First-principles data

hexagonal germanium dioxide, tin replacing germanium (Sn_Ge)
functional: hybrid DFT (HSE06)
distance from the Sn atom to its nearest neighbour, O (charge +2): 1.89 Å
displacement of the Sn atom from the lattice site (charge +2): 0.41 Å